Calculated properties

DFT (r2SCAN) gives Sr2Au3Sn (R-3m) an electronic DOS in a window of about ±0.2 eV centered on the Fermi energy of 0.404 states/eV per atom, a polarization-averaged intraband plasma energy of 5.323 eV, a basal-plane Drude plasma energy ħω_p of 4.711 eV, a c-axis Drude plasma frequency of 6.372 eV, a (ρλ)_avg over directions of 15.02 10⁻¹⁶ Ω m² and a ρλ perpendicular to the c-axis of 18.11 10⁻¹⁶ Ω m². GAM predicts that CuAuAl2O4 (P-6m2) (1 + 1 superlattice) has a volume of 11 Å³/atom. hybrid DFT (HSE06) predicts that Ru2Rh2Co (Immm) has a net spin moment of 0.8 μ_B/atom. DFT-PBEsol predicts that Zn5InGe (P4/mmm) has an electronic DOS in a window of about ±0.2 eV centered on the Fermi energy of 0.335 states/eV per atom. hybrid DFT (HSE06) predicts that Pb2ClF5 (I4mm) has an average electron effective mass of 0.52 m₀. r2SCAN+D3(BJ) gives ZrSnSSe3 (P3m1) (at 2 GPa) (remark: without LO-TO splitting) an ω_max(Γ) of 317 1/cm. HISS gives Cd2Al (Cmmm) a calculated energy band gap of 0.0 eV. hybrid DFT (HSE06) gives Cd5ZnSeS3Te2 (Cm) (-1% biaxial strain in the (010) plane) a calculated energy band gap of 1.5 eV.